Simulation summary

crystal, system, theory, remark, greatest recoil energy of any of the slab's H atoms [eV], greatest recoil energy of any of the slab's F atoms [eV]
F- and NH-bearing β-Si3N4(0001) (6.0 and 6.0 per nm² respectively), "one impact of a neutral 25 eV Ar atom, incident along the surface normal, on a trajectory passing 0.15 Å from the H atom 0.7 Å above the top and 0.52 Å from the N atom 0.2 Å below the top, substrate at 0 K", r²SCAN molecular dynamics, "one trajectory, not a mean", 2.16, 0.44